Relaxed structures from a DFT study of S on Ge's site at the perfect screw dislocation in Ge (Fd-3m)

They can include metastable forms and reference structures, such as a clean host or a free molecule. Learned potentials proposed many of the starting structures, and made any amorphous part.

The defect in the dipole's cell (Ge575S, charge +1, net moment 1 μB), relaxed in r2SCAN:
576
Lattice="21.2816 -19.7002 2.0054 20.7081 19.7002 -2.014 0 0 16.0607" pbc="T T T"
Ge 30.173 10.252 -1.003
Ge 27.841 9.473 -0.777
Ge 13.866 6.909 -0.665
Ge 13.87 9.369 -0.732
Ge 25.525 6.191 -0.567
Ge 16.19 10.206 -0.584
Ge 23.176 10.286 -0.568
Ge 25.488 13.592 -0.607
Ge 18.555 6.139 -0.491
Ge 20.869 6.984 -0.482
Ge 20.859 9.443 -0.524
Ge 16.19 12.666 -0.546
Ge 23.169 12.748 -0.513
Ge 18.504 13.508 -0.469
Ge 18.587 3.682 -0.348
Ge 18.479 15.966 -0.329
Ge 20.784 16.823 -0.308
Ge 20.711 19.278 -0.05
Ge 14.189 -0.474 0.046
Ge 16.447 0.38 -0.039
Ge 33.948 0.352 -0.014
Ge 40.805 0.407 0.006
Ge 5.837 0.472 0.086
Ge 25.744 -3.664 0.404
Ge 14.115 -2.937 0.371
Ge 5.714 2.921 0.374
Ge 36.074 3.616 0.416
Ge 30.111 0.579 0.486
Ge 28.066 -2.83 0.57
Ge 33.727 2.799 0.573
Ge 8.047 3.671 0.628
Ge 11.826 -6.295 0.747
Ge 11.836 -3.875 0.668
Ge 8.046 6.151 0.73
Ge 30.467 -6.962 0.868
Ge 31.35 6.972 0.881
Ge 10.361 9.42 1.005
Ge 31.358 9.434 0.953
Ge 9.473 -6.986 1.085
Ge 10.361 6.952 1.086
Ge 32.781 -6.165 1.223
Ge 29 6.266 1.204
Ge 12.697 10.194 1.231
Ge 28.987 3.838 1.287
Ge 26.676 10.291 1.279
Ge 26.675 12.76 1.345
Ge 32.796 -3.681 1.363
Ge 7.064 -2.774 1.44
Ge 12.753 2.799 1.401
Ge 15.052 6.106 1.39
Ge 17.365 9.401 1.44
Ge 24.351 9.472 1.421
Ge 15.072 3.645 1.544
Ge 22.041 6.169 1.533
Ge 17.372 6.942 1.489
Ge 24.357 7.012 1.451
Ge 19.681 10.243 1.483
Ge 19.672 12.701 1.531
Ge 15.02 13.476 1.454
Ge 21.985 13.546 1.52
Ge 4.75 -3.64 1.564
Ge 35.13 -2.942 1.615
Ge 26.704 2.916 1.582
Ge 10.754 -0.567 1.673
Ge 19.759 2.858 1.695
Ge 22.065 3.71 1.668
Ge 21.952 16.003 1.667
Ge 26.668 0.452 1.891
Ge 17.539 -0.452 2.029
Ge 35.043 -0.503 1.992
Ge 24.398 -0.398 1.977
Ge 2.287 0.439 1.991
Ge 12.971 0.371 1.961
Ge 19.84 0.404 1.97
Ge 37.345 0.381 2.017
Ge 6.973 -0.34 2.116
Ge 20.039 -16.839 2.279
Ge 22.346 -15.984 2.299
Ge 22.234 -3.699 2.298
Ge 17.594 -2.909 2.273
Ge 24.54 -2.844 2.342
Ge 22.32 -13.525 2.434
Ge 19.954 -7.002 2.436
Ge 22.27 -6.157 2.445
Ge 15.287 -3.754 2.38
Ge 37.264 2.828 2.373
Ge 4.543 3.739 2.388
Ge 17.655 -12.77 2.481
Ge 24.636 -12.685 2.509
Ge 17.645 -10.306 2.529
Ge 24.634 -10.224 2.542
Ge 19.965 -9.463 2.483
Ge 15.301 -6.211 2.522
Ge 15.329 -13.609 2.576
Ge 26.954 -6.923 2.618
Ge 10.625 -2.892 2.614
Ge 12.985 -9.496 2.737
Ge 26.951 -9.381 2.683
Ge 12.988 -7.045 2.741
Ge 29.312 -3.659 2.698
Ge 32.531 3.665 2.707
Ge 29.294 -6.132 2.814
Ge 9.2 3.006 2.762
Ge 32.541 6.132 2.817
Ge 9.102 0.597 3.048
Ge 30.174 10.269 3.018
Ge 30.088 0.62 3.077
Ge 33.986 -7.051 3.234
Ge 8.299 -6.128 3.164
Ge 30.18 3.037 3.244
Ge 11.55 6.113 3.166
Ge 8.315 -3.654 3.284
Ge 11.553 3.642 3.312
Ge 27.84 7.024 3.272
Ge 13.871 9.387 3.288
Ge 27.843 9.483 3.263
Ge 31.617 -2.888 3.37
Ge 13.875 6.925 3.356
Ge 16.194 10.209 3.433
Ge 23.173 10.278 3.445
Ge 25.484 13.578 3.395
Ge 18.546 6.132 3.522
Ge 25.521 6.202 3.455
Ge 20.863 6.977 3.53
Ge 20.855 9.436 3.489
Ge 16.189 12.667 3.471
Ge 23.166 12.738 3.498
Ge 18.502 13.512 3.549
Ge 36.297 -3.769 3.614
Ge 3.546 -2.837 3.634
Ge 16.262 2.822 3.614
Ge 25.534 3.744 3.582
Ge 38.6 -2.914 3.707
Ge 23.23 2.895 3.699
Ge 18.575 3.672 3.664
Ge 18.48 15.971 3.693
Ge 20.783 16.825 3.714
Ge 27.943 -0.349 3.885
Ge 38.554 -0.459 3.969
Ge 3.377 -0.393 3.988
Ge 21.002 -0.421 4.005
Ge 16.309 0.375 3.984
Ge 23.285 0.441 3.966
Ge 40.848 0.403 4.006
Ge 20.702 19.278 4.002
Ge 13.99 -0.488 4.096
Ge 33.975 0.38 4.071
Ge 5.635 0.458 4.067
Ge 23.52 -16.808 4.279
Ge 18.868 -16.024 4.325
Ge 18.761 -3.731 4.298
Ge 21.066 -2.876 4.271
Ge 31.772 -0.58 4.348
Ge 18.789 -6.189 4.437
Ge 25.736 -3.645 4.416
Ge 14.113 -2.936 4.386
Ge 5.711 2.921 4.391
Ge 36.074 3.652 4.442
Ge 18.836 -13.564 4.466
Ge 25.806 -13.504 4.52
Ge 21.152 -12.72 4.453
Ge 21.141 -10.259 4.493
Ge 23.46 -9.418 4.534
Ge 16.475 -7.028 4.517
Ge 23.45 -6.956 4.48
Ge 28.053 -2.784 4.539
Ge 14.166 -12.782 4.634
Ge 16.48 -9.487 4.553
Ge 25.77 -6.112 4.577
Ge 11.78 -3.686 4.644
Ge 33.756 2.812 4.596
Ge 28.128 -12.69 4.693
Ge 14.165 -10.326 4.695
Ge 28.128 -10.233 4.706
Ge 11.782 -6.165 4.749
Ge 7.991 3.857 4.684
Ge 8 6.276 4.761
Ge 30.468 -6.995 4.888
Ge 31.351 6.965 4.893
Ge 30.458 -9.455 4.961
Ge 10.365 9.42 5.022
Ge 31.356 9.429 4.965
Ge 9.467 -6.965 5.111
Ge 10.356 6.961 5.096
Ge 32.822 -6.304 5.225
Ge 29.027 6.187 5.241
Ge 32.837 -3.883 5.301
Ge 29.012 3.724 5.342
Ge 12.7 10.188 5.269
Ge 26.659 10.315 5.295
Ge 7.074 -2.816 5.422
Ge 15.049 6.096 5.412
Ge 24.344 9.473 5.438
Ge 26.659 12.771 5.366
Ge 12.764 2.762 5.45
Ge 22.033 6.173 5.547
Ge 17.372 6.936 5.508
Ge 24.347 7.014 5.469
Ge 17.365 9.397 5.457
Ge 19.684 10.241 5.5
Ge 19.676 12.701 5.546
Ge 15.02 13.477 5.473
Ge 21.992 13.549 5.534
Ge 4.756 -3.661 5.566
Ge 35.113 -2.942 5.614
Ge 26.695 2.927 5.599
Ge 15.08 3.627 5.569
Ge 9.07 0.551 5.691
Ge 19.751 2.86 5.708
Ge 22.056 3.715 5.683
Ge 21.963 16.009 5.681
Ge 26.779 0.475 5.879
Ge 17.536 -0.454 5.995
Ge 35.188 -0.482 5.974
Ge 6.853 -0.387 5.982
Ge 24.476 -0.389 5.99
Ge 19.82 0.405 5.959
Ge 37.444 0.377 6.03
Ge 12.855 0.327 6.126
Ge 2.292 0.436 6.063
Ge 20.048 -16.844 6.293
Ge 22.354 -15.994 6.311
Ge 22.238 -3.691 6.315
Ge 17.587 -2.909 6.28
Ge 22.327 -13.535 6.448
Ge 15.283 -3.758 6.399
Ge 24.547 -2.835 6.362
Ge 37.28 2.822 6.374
Ge 4.54 3.738 6.402
Ge 17.661 -12.752 6.499
Ge 24.642 -12.694 6.525
Ge 17.651 -10.293 6.547
Ge 19.969 -9.453 6.501
Ge 19.958 -6.994 6.456
Ge 15.302 -6.216 6.529
Ge 22.273 -6.15 6.462
Ge 15.343 -13.588 6.603
Ge 24.63 -10.236 6.556
Ge 26.945 -6.958 6.623
Ge 9.201 2.875 6.631
Ge 12.98 -9.491 6.722
Ge 26.956 -9.423 6.69
Ge 12.98 -7.032 6.706
Ge 29.264 -3.678 6.665
Ge 32.506 3.648 6.718
Ge 29.27 -6.147 6.815
Ge 10.628 -3.019 6.778
Ge 32.526 6.121 6.833
Ge 31.713 -0.625 6.955
Ge 30.172 10.259 7.031
Ge 10.726 -0.61 7.062
Ge 8.279 -6.125 7.189
Ge 31.614 -3.039 7.211
Ge 11.529 6.11 7.176
Ge 33.992 -7.066 7.279
Ge 8.277 -3.655 7.333
Ge 30.179 2.915 7.336
Ge 11.512 3.636 7.297
Ge 27.826 7.047 7.253
Ge 13.869 9.372 7.312
Ge 27.835 9.493 7.259
Ge 13.866 6.91 7.374
Ge 16.19 10.205 7.449
Ge 25.49 13.588 7.426
Ge 18.556 6.139 7.542
Ge 25.518 6.202 7.466
Ge 20.86 9.442 7.509
Ge 23.178 10.285 7.465
Ge 16.189 12.664 7.485
Ge 23.169 12.747 7.519
Ge 36.289 -3.766 7.609
Ge 3.568 -2.842 7.642
Ge 16.283 2.828 7.642
Ge 25.526 3.746 7.603
Ge 20.871 6.983 7.551
Ge 18.503 13.508 7.564
Ge 38.59 -2.913 7.726
Ge 23.222 2.896 7.709
Ge 18.589 3.681 7.686
Ge 18.478 15.966 7.703
Ge 20.783 16.823 7.725
Ge 33.833 0.318 7.913
Ge 23.264 0.439 7.948
Ge 38.536 -0.461 8.019
Ge 3.517 -0.393 8.017
Ge 20.97 -0.42 8.005
Ge 27.802 -0.399 7.985
Ge 16.452 0.382 7.994
Ge 40.815 0.406 8.044
Ge 20.706 19.277 7.992
Ge 14.193 -0.472 8.078
Ge 5.836 0.472 8.121
Ge 29.999 0.587 8.185
Ge 23.515 -16.807 8.307
Ge 18.875 -16.019 8.336
Ge 18.754 -3.725 8.311
Ge 21.059 -2.874 8.284
Ge 25.735 -3.669 8.427
Ge 14.117 -2.936 8.402
Ge 5.714 2.921 8.406
Ge 36.068 3.627 8.436
Ge 18.841 -13.562 8.477
Ge 25.808 -13.504 8.545
Ge 21.155 -12.72 8.463
Ge 21.142 -10.262 8.506
Ge 23.459 -9.423 8.547
Ge 16.467 -7.027 8.534
Ge 23.447 -6.964 8.494
Ge 18.782 -6.184 8.452
Ge 14.15 -12.769 8.649
Ge 16.475 -9.486 8.57
Ge 25.765 -6.13 8.586
Ge 28.049 -2.823 8.559
Ge 33.753 2.759 8.563
Ge 14.148 -10.301 8.708
Ge 11.838 -3.873 8.698
Ge 8.047 3.672 8.661
Ge 28.121 -12.671 8.76
Ge 28.123 -10.219 8.751
Ge 11.828 -6.292 8.778
Ge 8.046 6.152 8.762
Ge 30.46 -6.988 8.89
Ge 31.35 6.976 8.91
Ge 30.46 -9.451 8.975
Ge 10.36 9.423 9.039
Ge 31.36 9.437 8.983
Ge 9.474 -6.981 9.117
Ge 10.361 6.954 9.12
Ge 32.789 -6.228 9.228
Ge 28.996 6.287 9.238
Ge 32.806 -3.776 9.282
Ge 28.985 3.869 9.309
Ge 12.691 10.209 9.276
Ge 26.678 10.291 9.322
Ge 12.754 2.8 9.434
Ge 15.052 6.109 9.427
Ge 26.676 12.759 9.383
Ge 7.066 -2.775 9.472
Ge 17.373 6.943 9.522
Ge 24.358 7.014 9.488
Ge 17.364 9.402 9.474
Ge 24.351 9.473 9.456
Ge 19.682 10.243 9.516
Ge 15.014 13.481 9.481
Ge 4.752 -3.643 9.597
Ge 35.104 -2.946 9.616
Ge 26.707 2.925 9.602
Ge 15.072 3.647 9.579
Ge 22.043 6.169 9.568
Ge 19.671 12.701 9.563
Ge 21.985 13.546 9.552
Ge 10.756 -0.566 9.704
Ge 19.762 2.858 9.731
Ge 22.068 3.71 9.707
Ge 21.951 16.003 9.699
Ge 34.979 -0.498 9.933
Ge 26.618 0.462 9.915
Ge 24.365 -0.396 10.011
Ge 2.284 0.439 10.029
Ge 12.973 0.372 9.992
Ge 19.844 0.405 10.013
Ge 37.3 0.372 10.027
Ge 17.543 -0.451 10.066
Ge 6.974 -0.34 10.149
Ge 20.04 -16.84 10.312
Ge 22.346 -15.985 10.331
Ge 22.233 -3.699 10.327
Ge 17.596 -2.908 10.306
Ge 15.289 -3.753 10.412
Ge 24.537 -2.84 10.366
Ge 37.252 2.822 10.391
Ge 4.544 3.742 10.421
Ge 22.32 -13.527 10.465
Ge 17.657 -12.764 10.509
Ge 24.634 -12.688 10.54
Ge 19.967 -9.46 10.514
Ge 19.955 -7 10.468
Ge 22.27 -6.156 10.476
Ge 15.335 -13.605 10.602
Ge 17.648 -10.302 10.559
Ge 24.63 -10.228 10.572
Ge 26.947 -6.933 10.641
Ge 15.302 -6.21 10.553
Ge 10.627 -2.891 10.645
Ge 26.947 -9.388 10.711
Ge 29.291 -3.679 10.68
Ge 32.544 3.648 10.687
Ge 12.986 -9.493 10.768
Ge 12.99 -7.043 10.773
Ge 29.282 -6.143 10.828
Ge 30.077 0.605 10.759
Ge 9.201 3.008 10.794
Ge 32.546 6.116 10.835
Ge 9.104 0.598 11.079
Ge 30.177 10.265 11.05
Ge 8.3 -6.128 11.197
Ge 31.62 -2.96 11.246
Ge 30.202 2.987 11.211
Ge 11.55 6.116 11.198
Ge 33.974 -7.03 11.278
Ge 8.317 -3.654 11.316
Ge 11.553 3.644 11.344
Ge 27.85 7.011 11.318
Ge 13.865 9.401 11.327
Ge 27.849 9.475 11.306
Ge 13.873 6.934 11.392
Ge 25.484 13.578 11.429
Ge 25.527 6.198 11.491
Ge 20.856 9.436 11.521
Ge 16.191 10.215 11.465
Ge 23.173 10.278 11.478
Ge 16.184 12.675 11.5
Ge 23.166 12.738 11.53
Ge 36.284 -3.761 11.618
Ge 16.264 2.82 11.646
Ge 25.549 3.74 11.614
Ge 18.547 6.131 11.554
Ge 20.863 6.977 11.563
Ge 18.499 13.516 11.579
Ge 38.587 -2.91 11.733
Ge 3.546 -2.838 11.666
Ge 23.243 2.893 11.735
Ge 18.576 3.672 11.697
Ge 18.471 15.976 11.719
Ge 20.777 16.828 11.743
Ge 27.997 -0.327 11.838
Ge 31.708 -0.648 11.954
Ge 38.506 -0.454 11.993
Ge 3.379 -0.394 12.021
Ge 16.31 0.373 12.018
Ge 23.301 0.439 12.02
Ge 40.816 0.404 12.041
Ge 20.693 19.281 12.027
Ge 13.991 -0.489 12.128
Ge 21.014 -0.42 12.052
Ge 33.901 0.365 12.06
Ge 5.637 0.46 12.099
Ge 23.52 -16.807 12.312
Ge 18.766 -3.73 12.33
Ge 21.072 -2.875 12.305
Ge 18.859 -16.027 12.353
Ge 25.751 -3.635 12.437
Ge 14.114 -2.937 12.417
Ge 5.713 2.923 12.422
Ge 18.832 -13.566 12.494
Ge 21.15 -12.719 12.483
Ge 21.142 -10.258 12.524
Ge 16.477 -7.028 12.548
Ge 23.457 -6.951 12.51
Ge 18.791 -6.188 12.468
Ge 28.068 -2.754 12.525
Ge 36.059 3.64 12.463
Ge 25.808 -13.5 12.551
Ge 16.481 -9.487 12.583
Ge 23.462 -9.414 12.564
Ge 25.779 -6.102 12.602
Ge 33.735 2.799 12.601
Ge 14.166 -12.783 12.657
Ge 28.13 -12.683 12.725
Ge 14.166 -10.328 12.724
Ge 28.131 -10.224 12.736
Ge 11.781 -3.687 12.675
Ge 7.992 3.861 12.715
Ge 11.783 -6.166 12.78
Ge 8.002 6.281 12.792
Ge 30.466 -6.974 12.911
Ge 31.359 6.948 12.914
Ge 30.46 -9.439 12.993
Ge 31.358 9.417 12.994
Ge 9.468 -6.968 13.143
Ge 10.357 6.97 13.127
Ge 10.365 9.433 13.052
Ge 32.801 -6.234 13.268
Ge 32.808 -3.779 13.3
Ge 29.053 6.126 13.271
Ge 12.691 10.222 13.304
Ge 26.661 10.312 13.33
Ge 29.06 3.632 13.363
Ge 15.05 6.093 13.439
Ge 26.66 12.769 13.399
Ge 7.075 -2.816 13.453
Ge 12.764 2.761 13.48
Ge 17.37 6.937 13.537
Ge 24.35 7.01 13.501
Ge 17.364 9.4 13.486
Ge 24.346 9.47 13.47
Ge 19.683 10.243 13.528
Ge 15.016 13.485 13.506
Ge 4.756 -3.662 13.598
Ge 35.112 -2.951 13.635
Ge 26.721 2.913 13.628
Ge 15.079 3.625 13.597
Ge 22.035 6.171 13.579
Ge 19.675 12.703 13.573
Ge 21.991 13.55 13.563
Ge 9.071 0.551 13.72
Ge 19.755 2.859 13.739
Ge 22.062 3.713 13.714
Ge 21.962 16.011 13.708
Ge 26.884 0.466 13.901
Ge 17.539 -0.457 14.028
Ge 35.106 -0.5 13.972
Ge 6.855 -0.388 14.012
Ge 24.547 -0.388 14.03
Ge 19.823 0.404 13.996
Ge 2.286 0.438 14.09
Ge 37.383 0.376 14.067
Ge 12.852 0.326 14.156
Ge 20.041 -16.841 14.321
Ge 22.351 -15.991 14.342
Ge 22.252 -3.688 14.346
Ge 17.588 -2.911 14.311
Ge 15.283 -3.76 14.43
Ge 24.567 -2.835 14.392
Ge 37.265 2.822 14.4
Ge 4.541 3.742 14.431
Ge 22.329 -13.529 14.478
Ge 17.656 -12.757 14.527
Ge 19.969 -9.453 14.532
Ge 19.961 -6.993 14.486
Ge 22.279 -6.148 14.493
Ge 15.335 -13.597 14.627
Ge 24.646 -12.683 14.555
Ge 17.65 -10.296 14.576
Ge 24.64 -10.22 14.587
Ge 15.301 -6.218 14.56
Ge 26.97 -9.397 14.72
Ge 12.979 -7.036 14.737
Ge 26.966 -6.922 14.654
Ge 29.261 -3.599 14.689
Ge 9.201 2.875 14.66
Ge 32.525 3.643 14.739
Ge 12.98 -9.497 14.751
Ge 29.304 -6.096 14.846
Ge 10.627 -3.02 14.808
Ge 32.528 6.12 14.865
Ge 10.724 -0.611 15.092
Ge 8.279 -6.126 15.22
Ge 11.529 6.11 15.204
Ge 33.973 -7.015 15.32
Ge 31.628 -2.977 15.303
Ge 11.512 3.636 15.326
Ge 27.839 7.018 15.271
Ge 8.277 -3.656 15.363
S 31.818 -0.573 15.431
Ge 30.239 2.857 15.408
Ge 36.281 -3.758 15.646
Ge 25.54 3.734 15.629
Ge 3.566 -2.839 15.67
Ge 16.282 2.825 15.669
Ge 23.231 2.892 15.737
Ge 38.585 -2.91 15.756
Ge 38.52 -0.458 16.042
Ge 3.518 -0.391 16.041
Ge 20.99 -0.421 16.033
Ge 27.921 -0.411 16.047
Ge 23.296 0.435 15.974
Ge 23.515 -16.804 16.335
Ge 18.758 -3.725 16.341
Ge 21.065 -2.874 16.313
Ge 18.867 -16.023 16.366
Ge 18.836 -13.565 16.506
Ge 21.152 -12.721 16.494
Ge 21.143 -10.262 16.536
Ge 23.453 -6.96 16.525
Ge 18.783 -6.185 16.482
Ge 25.811 -13.498 16.574
Ge 16.474 -9.489 16.6
Ge 23.461 -9.419 16.578
Ge 16.467 -7.028 16.564
Ge 25.774 -6.124 16.621
Ge 14.152 -12.774 16.678
Ge 14.147 -10.304 16.739
Ge 28.125 -12.661 16.79
Ge 28.128 -10.206 16.782
Ge 30.465 -9.434 17.006
